In3Ga4P6As in R3m, +3% biaxial strain in the (0001) plane, other dimensions held by MACE-MPA-0+D3(BJ) (machine-learned potential) -> lowest optical phonon at the zone centre (negative if imaginary) 33.21 cm⁻¹
CsNaHgSe2 in I-4m2 by r²SCAN -> lowest optical phonon at the zone centre (negative if imaginary) 42.20 cm⁻¹
chalcopyrite ZnSiP2 in I-42d by PET-MAD-S 1.6 (machine-learned potential) -> lowest optical phonon at the zone centre (negative if imaginary) 106.7 cm⁻¹
ZrIr2Pt in P4/mmm by LDA -> lowest optical phonon at the zone centre (negative if imaginary) 138.8 cm⁻¹